DFT results

BaZnPb6 in No. 123; DFT-PBEsol; bulk elastic modulus: 39 GPa
Ba5Pt2Sn in No. 140; DFT-PBEsol; bulk elastic modulus: 30 GPa
BaBi2 in No. 227; DFT-PBEsol; bulk elastic modulus: 41 GPa
Ca6Si2NF in No. 225; DFT-PBEsol; bulk elastic modulus: 55 GPa
WCrNi6 in No. 25; PET-OMat-S (machine-learned potential); bulk elastic modulus: 211 GPa
In8N3As4P in No. 156; PET-OMAD-S (machine-learned potential); bulk elastic modulus: 70 GPa
HgCd2SSe2 in No. 44; PET-OMat-S (machine-learned potential); bulk elastic modulus: 46 GPa
WZnGa2 in I-4m2; BEEF-vdW (remark: doubtful: differences from other cells or methods may come from unequal k-meshes, smearings or other settings); bulk elastic modulus: 142 GPa
V2FeNi5 in No. 65; MACE-MPA-0 (machine-learned potential); bulk elastic modulus: 206 GPa
Pd7Cu in I4/mmm, on the lattice of Ag7Cu; DFT-PBEsol; bulk elastic modulus: 95 GPa
LuMn6Se8 in No. 225; DFT-PBEsol (remark: not the ground state); bulk elastic modulus: 41 GPa
Ca3Sc4O9 in No. 146; SevenNet-0+D3(BJ) (machine-learned potential); bulk elastic modulus: 139 GPa